| crystal | space group | functional | local magnetic moment on V [μ_B] |
|---|---|---|---|
| Ti3VO8 | C222 | r2SCAN+U | 0.78 |